Computed values

Ca2PdAu in P2_1/m by r2SCAN => minimum palladium–gold bond distance d_min 2.81 Å, minimum calcium–palladium bond distance d_min 3.06 Å
BiN2F5 in Immm by r²SCAN+rVV10 => NN N–N separation 1.09 Å, minimum bismuth–fluorine bond distance d_min 1.96 Å
Sc3Pt2Zn3 in P-62m by r2SCAN => NN Zn–Zn separation 2.71 Å, minimum scandium–platinum bond distance d_min 2.72 Å
Sr3PuO6 in R-3 by r2SCAN => minimum plutonium–oxygen bond distance d_min 2.07 Å, minimum strontium–oxygen bond distance d_min 2.46 Å